Calculated properties

Task: estimate the optB88-vdW on rev-vdW-DF2 geometries result for an ordered monolayer of the silanetriol C8H20O3Si (O-H* + R-Si(OH)3 → O-Si(OH)2R* + H2O, R = octyl) on hydroxylated α-Al2O3(0001), with 15.3 bridging OH per nm² (3.41 molecules per nm², 2 per cell) (remark: not checked against measurements; the silanes aren't cross-linked).
Answer: reaction energy per molecule (from the uncoated surface and the gas, negative if favourable) -1.31 eV

Q: What does r2SCAN give for Si-site In at a full 60° dislocation in silicon (Si) (space group Fd-3m) (Burgers vector 1/2⟨110⟩, line along ⟨110⟩, glide plane (111), core structure: glide set, with a 5/7 ring and its core atoms paired along the line, one defect per 15.4 Å of line)?
A: The distance from In to its nearest atom (at the core, charge -1) is 2.55 Å, the Löwdin charge of In (at the core, charge -1) is -0.04 e, the distance of its best site from the core's centre (charge -1) is 3.7 Å and the excess Voronoi volume of its best site in the clean core (charge -1) is 13.2 %.

Q: What does r2SCAN give for Si on Ti's site in cubic SrTiO3 (space group Pm-3m)?
A: The distance from the Si atom to its nearest neighbour, O (charge +2) is 1.68 Å, the displacement of the Si atom from the lattice site (charge +2) is 0.27 Å, the distance from the Si atom to its nearest neighbour, O (charge +1) is 1.77 Å and the displacement of the Si atom from the lattice site (charge +1) is 0.08 Å.

Q: What does rev-vdW-DF2 give for an isolated Si adatom on clean, distorted cubic TaN(100) (remark: the same calculation in r2SCAN+rVV10 missed its lab check on barriers; the adatom is metastable, as it's lower once it enters or rearranges the surface; it may sink or react before it hops; a soft, vacancy-free slab, unlike the real crystal)?
A: The hopping diffusion barrier in the easiest direction is 1.106 eV and the hopping diffusion barrier in the second easiest direction is 1.154 eV.

Q: What does scalar-relativistic r2SCAN give for an isolated neutral Ir–Pb atom pair (lowest electronic state found, spin-unrestricted)?
A: The net number of unpaired spins (1.8 Å apart) is 1, the net number of unpaired spins (2 Å apart) is 1, the net number of unpaired spins (2.2 Å apart) is 1 and the net number of unpaired spins (2.4 Å apart) is 1.

Task: estimate the PBE0-D3(BJ) on r2SCAN+rVV10 geometries result for the reaction B-N + NH3 → B-NH2 + H-N of one molecule with one B-N bond in amorphous SiBCN with 8 at.% H (Si28B24N54C8H10 model) (mean over 3 typical bonds) (remark: barely checked against measurements; the glass is a bond-switching model; this glass's gap and easiest reactions may be those of defects; probably about 0.2 eV too low, to judge by coupled cluster on molecules; at some sites the attacked bond doesn't fully break).
Answer: transition-state energy (relative to the free gas and the empty glass) 1.50 eV

Q: What does r2SCAN+rVV10//rev-vdW-DF2 give for the step with initial state CO* and final state C* + O* on Co (0001) (remark: not checked against measurements)?
A: The reaction energy (each species adsorbed separately) is 0.79 eV.

Q: What does HSE06 give for NiPdAs (space group P-62m) (r2SCAN structure)?
A: The ballistic conductance per area (across the (0001) plane) is 0.577 ×10¹⁵ S/m², the ballistic conductance per area (across the (10-10) plane) is 0.496 ×10¹⁵ S/m², the ballistic conductance per area (across the (11-20) plane) is 0.510 ×10¹⁵ S/m² and the ballistic conductance per area (across the (10-11) plane) is 0.555 ×10¹⁵ S/m².

Task: estimate the rev-vdW-DF2 result for BCl3 on Ru(0001) (remark: this method missed its lab check).
Answer: adsorption energy (negative if bound) -1.66 eV and formation energy (against HCl(g), BH3(g) and H2(g)) -4.07 eV

Q: What does r2SCAN give for an O atom (bonded to 4 Zn; 3.90 Å from the defect) at an O vacancy (charge +2; the missing O was bonded to 4 Zn; nearest metals Zn at 1.7 Å, Zn at 2.1 Å, Zn at 2.9 Å, Zn at 2.9 Å and Zn at 3.0 Å) in amorphous In-Zn oxide (In:Zn = 1:5) (remark: not checked against measurements; a learned potential made the glass; without the cell's charged background, about 0.2 eV higher per unit of positive charge; with the core hole its sign may differ)?
A: The initial-state O 1s binding-energy shift (relative to its element's mean in the defect-free film) is -0.45 eV and the initial-state O 1s binding-energy shift (relative to the same atom without the defect) is -0.10 eV.

Task: estimate the r2SCAN+rVV10 on r2SCAN geometries result for (101) cleavage of magnesium fluoride (MgF2) (space group P4_2/mnm) (rutile-type structure, cut between atomic planes 1.00 Å apart, with F outermost on both sides) (remark: not checked against measurements).
Answer: relaxed work of separation (both faces together, in the 1×1 cell) 2.07 J/m², rigid work of separation (both faces together, unrelaxed) 2.39 J/m² and peak traction (in rigid separation, estimated at r2SCAN's peak opening) 18.8 GPa

Measurements on CoSi (P213) find a = 4.447 Å (FeSi type (B20), X-ray diffraction).
Task: estimate the r2SCAN result for CoSi (space group P213).
Answer: lattice constant a 4.384 Å